Calculated properties

| crystal | case | functional | remark | quadrupole coupling C_Q of ⁶⁷Zn [MHz] |
|---|---|---|---|---|
| amorphous InGaZnO4 with a low mass density of 5.53 g cm⁻³ | Zn atom (bonded to 4 O at 1.87 to 2.06 Å), melt-quench model no. 1, without defects | r²SCAN with semicore states | such values missed their lab check; a learned potential made the glass | 22.5 |